DFT results

crystal	symmetry	theory	V/N [Å3/atom]
HfVPt₂	Imma	HSE06	16.4